Calculations on Mg3Zr2TaZn3Sn3 (No. 2) (56% unlike-species pairs, P-1 ordering) with hybrid DFT (HSE06) (remark: doubtful: it includes the strain energy of another functional's geometry) yield an energy relative to the P-1 order with 67% unlike pairs of -1.887 meV/atom.